Task: estimate the RPBE-D3//r2SCAN+rVV10 result for As(OEt)3 adsorbed on hydroxylated α-Al2O3(0001), with 15.3 bridging OH per nm² (coverage 0.73 per nm², intact) (remark: not checked against measurements).
Answer: adsorption energy E_ads (negative = exothermic) -1.13 eV

Task: estimate the RPBE//rev-vdW-DF2 result for CH3CH2CH3 adsorbed on Si-terminated Mo5Si3(110) (remark: the same calculation in rev-vdW-DF2 missed its lab check).
Answer: E_ads (negative if bound) 0.17 eV and ΔE_form (ref. CH4(g) and H2(g)) 1.77 eV